Computed values

Formula	Space group	System	Method	Result
WTiO₄	Imm2, orthorhombic	(100) surface plane, 8.0 Å thick film	PBE	surface formation energy 0.60 J/m^2
Ag3CuAu2In2	Pmm2	-	PET-OMat-S (machine-learned potential)	vt (polycrystal) 1.007 km/s; θD^el 128.0 K